Simulation summary

Task: estimate the r²SCAN result for Ta8CoSi3 [P4/nnc, #126].
Answer: ρ 13.85 g/cc, decomposition energy ΔE_d (compound minus competing phases) -11 meV per atom, cohesion energy 7.40 eV per atom and D(E_F) 0.75 per eV per atom

Q: What does PBEsol give for Zr2CuAl8 [P4/mmm, #123]?
A: The ρ is 4.20 g/cc, the decomposition energy ΔE_d (compound minus competing phases) is 59 meV per atom and the D(E_F) is 0.41 per eV per atom.

Q: What does PBEsol give for CaNb2O4 [Pbcm, #57]?
A: The ρ is 5.56 g/cc and the decomposition energy ΔE_d (compound minus competing phases) is 17 meV per atom.

Task: estimate the r²SCAN result for PbHg3CdZn4Sn3O16 [P2, #3].
Answer: ρ 8.08 g/cc, decomposition energy ΔE_d (compound minus competing phases) 97 meV per atom and cohesion energy 3.60 eV per atom

Q: What does r²SCAN give for Er2OsIr [P4/mmm]?
A: The ρ is 15.67 g/cc, the decomposition energy ΔE_d (compound minus competing phases) is 148 meV per atom and the D(E_F) is 0.46 per eV per atom.

Q: What does r²SCAN give for Sc6Zn2N [Fm-3m, #225]?
A: The ρ is 4.04 g/cc, the decomposition energy ΔE_d (compound minus competing phases) is 70 meV per atom, the cohesion energy is 4.19 eV per atom and the D(E_F) is 0.70 per eV per atom.

Task: estimate the r²SCAN result for CaSc6Bi3 [P4mm, #99].
Answer: ρ 5.77 g/cc, decomposition energy ΔE_d (compound minus competing phases) 170 meV per atom, cohesion energy 3.78 eV per atom and D(E_F) 0.62 per eV per atom

Task: estimate the r²SCAN result for Ti2Ta2V6GaAl3C6 [P-6m2, #187].
Answer: ρ 6.80 g/cc, decomposition energy ΔE_d (compound minus competing phases) 34 meV per atom, cohesion energy 6.29 eV per atom and D(E_F) 0.46 per eV per atom

Task: estimate the r²SCAN result for CaThB2N4 [R32, #155].
Answer: ρ 6.09 g/cc, decomposition energy ΔE_d (compound minus competing phases) 2 meV per atom and cohesion energy 6.45 eV per atom

Task: estimate the r²SCAN result for Al28Ti3O45 [P321, #150].
Answer: ρ 4.11 g/cc and cohesion energy 6.44 eV per atom

In experiments on Mo2Ni3P (MgZn2 type, P63/mmc), the density is 9.15 g/cm³ (X-ray density, X-ray diffraction).
Q: What does r²SCAN give for Mo2Ni3P [Fd-3m]?
A: The ρ is 8.20 g/cc, the decomposition energy ΔE_d (compound minus competing phases) is 629 meV per atom, the cohesion energy is 4.47 eV per atom and the D(E_F) is 1.06 per eV per atom.

Task: estimate the r²SCAN result for Ti9C7 [P-31m].
Answer: ρ 4.68 g/cc, decomposition energy ΔE_d (compound minus competing phases) 5 meV per atom, cohesion energy 6.92 eV per atom and D(E_F) 0.36 per eV per atom